DFT results

fcc Ni (100)/tetragonal BaWO4 (001) junction; r²SCAN+rVV10; shortest distance across the interface: 2.04 Å; interface dipole barrier: 1.49 eV
Im-3m Na(110) on Ia-3 Dy2O3(110); r²SCAN+rVV10 (remark: this method failed a lab check: work of separation); work of separation (WoS): 0.741 J/m²
Y4TaN5 (#79); r²SCAN+rVV10; work of adhesion to Cu(001) (r2SCAN+rVV10): 2.00 J/m²; r2SCAN+rVV10 wetting ratio with Cu(001): 0.49
cubic perovskite RbCaF3 (100)/tetragonal NiF2 (100) junction, lattice match 3; r²SCAN+rVV10; work of separation (WoS): 0.781 J/m²; shortest distance across the interface: 2.03 Å; interface dipole barrier: -2.95 eV
hexagonal Pt2Ge (11-21)/tetragonal KAgO (101) junction; r²SCAN+rVV10; shortest distance across the interface: 1.76 Å; interface dipole barrier: 2.84 eV
trigonal SiO2 (10-11)/rhombohedral GeTe (11-20) heterointerface, lattice match 2; r²SCAN+rVV10 with HSE06 band edges; valence band lineup (SiO2 measured from GeTe): -4.49 eV; conduction band lineup (SiO2 measured from GeTe): 2.67 eV
Fm-3m TiN(100) on P4/nmm SmSF(001); r²SCAN+rVV10 (remark: this method failed a lab check: work of separation); work of separation (WoS): 0.701 J/m²
CH/HfS3 van der Waals heterostructure; r²SCAN+rVV10 with HSE06 band edges (remark: unreliable, as it has next to no gap; this method failed a lab check: barrier for holes); valence band lineup (HfS3 measured from CH): -1.17 eV
trigonal Tm2O2S (0001)/tetragonal SrS2 (100) junction; r²SCAN+rVV10; work of separation (WoS): 0.624 J/m²; shortest distance across the interface: 2.50 Å; interface dipole barrier: -0.339 eV
orthorhombic Sr3P4 (100)/trigonal CaMg2N2 (0001) junction, lattice match 2; r²SCAN+rVV10; work of separation (WoS): 0.837 J/m²; shortest distance across the interface: 1.84 Å; interface dipole barrier: 0.782 eV
face-centered cubic Au (111)/cubic Cs2PtCl6 (111) junction, lattice match 2; r²SCAN+rVV10; shortest distance across the interface: 3.07 Å; interface dipole barrier: 0.592 eV
rhombohedral BaNiF6 (11-20)/hexagonal MoTe2 (0001) junction; r²SCAN+rVV10; work of separation (WoS): 0.422 J/m²; shortest distance across the interface: 2.78 Å; interface dipole barrier: 2.10 eV
trigonal Pr2O2Se (01-11)/tetragonal AgAlSe2 (110) heterointerface; r²SCAN+rVV10 with HSE06 band edges (remark: 4f levels left out); valence band lineup (Pr2O2Se measured from AgAlSe2): 0.202 eV; conduction band lineup (Pr2O2Se measured from AgAlSe2): 0.892 eV
hexagonal K3As (0001)/tetragonal SnO2 (101) heterointerface; r²SCAN+rVV10 with HSE06 band edges; valence band lineup (K3As measured from SnO2): 3.01 eV; conduction band lineup (K3As measured from SnO2): 0.886 eV
marcasite-type OsSb2 (010)/rhombohedral NaHoS2 (10-14) heterointerface; r²SCAN+rVV10 with HSE06 band edges (remark: 4f levels left out); valence band lineup (OsSb2 measured from NaHoS2): 0.587 eV; conduction band lineup (OsSb2 measured from NaHoS2): -1.64 eV
F-43m TiPtGe(110) on F-43m TiNiSn(110); r²SCAN+rVV10 with HSE06 band edges; valence band lineup (TiPtGe measured from TiNiSn): 0.217 eV; conduction band lineup (TiPtGe measured from TiNiSn): 1.13 eV
cubic Mo3Ge (110) on a monoclinic ZrS3 (001) substrate; r²SCAN+rVV10 with HSE06 band edges (remark: this method failed a lab check: a barrier's change between two metals on one substrate); n-type SBH: 0.169 eV; p-type SBH: 1.80 eV
cubic YSb (100)/cubic PbS (100) junction, lattice match 2; r²SCAN+rVV10; shortest distance across the interface: 2.85 Å; interface dipole barrier: 0.185 eV
hexagonal WS2 (0001)/rhombohedral SnSb2Te4 (0001) junction; r²SCAN+rVV10; work of separation (WoS): 0.260 J/m²; shortest distance across the interface: 3.48 Å; interface dipole barrier: 0.0512 eV
cubic TaIr3 (100)/orthorhombic MgB7 (010) junction; r²SCAN+rVV10; shortest distance across the interface: 2.18 Å; interface dipole barrier: 1.48 eV
Heusler Ni2HfAl (Fm-3m); r²SCAN; ρ: 9.72 g/cm³; decomposition energy (negative if stable): 17 meV per atom; E_coh per atom: 5.45 eV per atom; N(EF): 0.67 per eV per atom
Cs2ZrO3 (Cmcm); HSE; calculated direct gap Eg^dir: 5.40 eV
F-43m CdS(111)A on R-3m Sb2Te2Se(0001); r²SCAN+rVV10; work of separation (WoS): 0.370 J/m²; shortest distance across the interface: 3.17 Å; interface dipole barrier: 0.465 eV
P-3m1 Rb2PtC2(10-10) on F-43m ZnTe(110); r²SCAN+rVV10 with HSE06 band edges; valence band lineup (Rb2PtC2 measured from ZnTe): 2.02 eV; conduction band lineup (Rb2PtC2 measured from ZnTe): 1.47 eV
AlB2-type YbSi2 (11-21)/palmierite-type Ba3V2O8 (01-15) junction; r²SCAN+rVV10; shortest distance across the interface: 2.23 Å; interface dipole barrier: 0.0457 eV
tetragonal Sn (110)/CrSi2-type NbGe2 (0001) junction; r²SCAN+rVV10; work of separation (WoS): 1.95 J/m²; shortest distance across the interface: 2.71 Å; contact potential: 0.0879 eV
Ti2NbO6 (#162); r²SCAN; ΔHf: -3.10 eV per atom
Yb in contact with AlGaAs2 (110); r²SCAN with HSE06 band edges (remark: this method failed a lab check: a barrier's change between two contacts on one III–V crystal; this method failed a lab check: a barrier's change between two nitrides or other such compounds on Si or Ge); n-type SBH: 0.682 eV; p-type SBH: 1.06 eV
orthorhombic ScSi (001)/antifluorite Ir2P (100) junction, lattice match 2; r²SCAN+rVV10; work of separation (WoS): 5.17 J/m²; shortest distance across the interface: 2.34 Å; contact potential: -1.51 eV
orthorhombic BiNbO4 (010)/monoclinic HfZrO4 (10-2) [ferroelectric hafnia (210)] heterointerface; r²SCAN+rVV10 with HSE06 band edges; valence band lineup (BiNbO4 measured from HfZrO4): 0.277 eV; conduction band lineup (BiNbO4 measured from HfZrO4): -1.30 eV
Fm-3m PbS(110) on Pnma GeS(100), fit 3; r²SCAN+rVV10; work of separation (WoS): 0.402 J/m²; shortest distance across the interface: 3.29 Å; interface dipole barrier: 0.137 eV
fcc Cu (111) on a tetragonal K2UO4 (001) substrate; r²SCAN+rVV10 with HSE06 band edges (remark: this method failed a lab check: a barrier's change between two metals on one substrate); n-type SBH: 0.857 eV; p-type SBH: 2.43 eV